{"compound": "a-InGaZnO4 obtained at a quenching rate of 270 K ps⁻¹", "system": "O atom (neighbours Ga at 1.87 Å (which has 4 O), Ga at 2.04 Å (5 O), Zn at 2.24 Å (5 O), In at 2.25 Å (6 O), Zn at 2.48 Å (3 O); 3.72 Å from the defect) at an O vacancy (charge 0; the missing O was bonded to 1 In and 2 Zn; nearest metals Zn at 1.4 Å, In at 1.7 Å, Zn at 1.8 Å, In at 3.2 Å and Zn at 3.5 Å)", "method": "r2SCAN with a full core hole", "remark": "such values missed their lab check; a learned potential made the glass; the structure isn't a minimum in HSE06", "O K-edge NEXAFS onset shift referenced to the same atom without the defect [eV]": -0.20, "shift in the center of gravity of the O K-edge absorption relative to the same atom without the defect [eV]": -0.01}
{"compound": "Hf(OMe)4 adsorbed on Mo(110), with half a layer of O in threefold hollows (2×1)", "system": "coverage 0.89 × 10¹⁴ cm⁻², molecular state", "method": "rev-vdW-DF2", "remark": "not checked against measurements; counts from the monomer, though the vapour can be largely dimers", "adsorption energy, negative when adsorption is favourable [eV]": -2.35}
{"compound": "SiO2 layer on Si(110)", "system": "Si dangling bond (backed by three Si, a centre of the Pb family) with added H near the interface, depth in Si = 0.9 Å, relative to interface 2", "method": "r2SCAN meta-GGA", "remark": "one site in one model; a lower structure may be missing; the same calculation in HSE06 missed its lab check", "Eb(H) at constant q = 0 (vs. free H atom, Eb > 0 means bound) [eV]": 3.33, "energy gained on binding a free hydrogen atom when the Fermi level lies at the valence band maximum of silicon [eV]": 3.33, "H binding energy with respect to the isolated atom, Fermi energy at the centre of the Si band gap (positive if binding is favourable) [eV]": 3.33, "hydrogen binding energy referenced to the free atom for a Fermi level at the silicon conduction band edge (positive when bound) [eV]": 3.33}
{"compound": "BuPO3H2 adsorbed on α-cristobalite SiO2(101) with 2.4 OSiMe3 and 2.4 OH per nm²", "system": "coverage 0.61 × 10¹⁴ cm⁻², molecular state", "method": "rev-vdW-DF2//r2SCAN+rVV10", "remark": "not checked against measurements; distant slab atoms move, so it may depend on the cell's size; one of several forms of this termination", "adsorption energy, negative when adsorption is favourable [eV]": -1.20}
{"compound": "isolated slab with 6 metal-atom layers built from bulk ferroelectric Pca21 HfO2 in the (001) orientation", "system": "polar axis [001], 2 H2O added to each side of the 26 Å² surface cell, positive and negative refer to the as-cut polarization", "method": "r2SCAN+rVV10", "remark": "not checked against measurements; the film left that phase as it relaxed, and what it became depends on the search", "excess normal force per unit width per face along the 5.01 Å cell edge (positive in tension) [N/m]": -9.78, "excess stress per surface transverse to the 5.01 Å cell edge (positive values tensile) [N/m]": -5.90, "absolute off-diagonal in-plane component of the excess stress tensor per face, with one axis along the 5.01 Å cell edge [N/m]": 0.01}
{"compound": "H-adsorbed diamond(100) (θ = 15.8 H/nm², clean starting surface: 2×1, symmetric dimers)", "system": "surface area of 1.01 nm² per cell", "method": "r2SCAN+rVV10", "remark": "r2SCAN+rVV10's magnetism here may be an artefact", "mean net atomic charge (Bader) of added H with 1 C neighbors [e]": -0.03, "average H–C distance for added H with 1 bonded C neighbours [angstrom]": 1.095}
{"compound": "Ru(0001) (clean)", "system": "band of the symmetric C-H stretch of CH3 bonded to C (one mode per cell) at the reacting site after the step EtSH → SEt* + H* (EtSH dissociates at a bond to H), in-plane cell area of 1.0 nm²", "method": "DFT (PBEsol)", "remark": "such values missed their lab check in r2SCAN+rVV10; the product may have lower forms", "vibrational frequency in the harmonic approximation [cm⁻¹]": 2942}
{"compound": "amorphous Al2O3 with 7.2 OH/nm²", "system": "reaction [C5H5N]* + Mo(CO)6 → [C5H5N]Mo(CO)5* + CO at a full inhibitor layer of pyridine (bound by pyridine → pyridine*; 0.9 per nm²), 1.11 nm² supercell, gas pressure 10 Pa", "method": "transition-state theory on optB88-vdW//r2SCAN+rVV10", "remark": "not checked against measurements; from a constrained structure, not a true saddle; one patch of a glass that a learned potential made; the slab has a lower form; with estimated vibrations", "lg(k/s⁻¹) for the reaction starting from the adsorbed state, 250 °C": -10.4}
{"compound": "amorphous SiO2 on amorphous InGaZnO4 (model 2)", "system": "O atom (bonded to 2 Ga at 1.86 to 1.96 Å and 1 Zn at 1.93 Å; 3.1 Å from the defect's centre; 3.4 Å into the amorphous InGaZnO4 from the interface) at an O vacancy with added 2 F (charge 0; 2.9 Å into the amorphous InGaZnO4 from the interface) in a stack", "method": "HSE06 ΔSCF", "remark": "atoms' shifts narrowly missed their lab check; one small model of the interface; includes a wider rearrangement of the stack", "O 1s core-level shift relative to the same atom in the defect-free structure [eV]": -0.72}
{"compound": "Al-site S in the Σ5 (210)/[001] symmetric tilt GB of RuAl with the CsCl structure", "system": "solute coverage 2.51 atoms/nm²", "method": "PBEsol + Landauer transport", "remark": "the same calculation in r2SCAN missed its lab check on pure metals' clean boundaries; may not be converged", "ΔγGB (specific resistance change from the clean GB) [fΩ m²]": 0.66, "area-normalized resistance [fΩ m²]": 2.36, "average electron reflection coefficient [%]": 76.0, "Landauer G/A [×10¹⁵ S/m²]": 0.3220}
{"compound": "c-elemental silicon", "system": "Zn_Si–F_i center, charge 0, spin 1/2, about Cs symmetry, nucleus: Si with 3 Si at 2.32 to 2.34 Å and 1 Zn at 2.51 Å, with the most spin", "method": "r2SCAN on HSE06 geometries", "remark": "the isotropic part lacks core polarization", "isotropic hyperfine interaction with the ²⁹Si nucleus [MHz]": -93.3, "b(²⁹Si) (A∥ = a + 2b) [MHz]": -37.8}
{"compound": "elementary step WOBr2* + * → WOBr* + Br* on W(110)", "method": "optB88-vdW//rev-vdW-DF2", "remark": "this method puts whole depositions too far uphill", "reaction energy at infinite separation of the adsorbed species [eV]": -1.01}